Computed values

[r²SCAN] monoclinic InAl3N4 (space group Cm): heat capacity per unit mass at room temperature = 0.523 J/g·K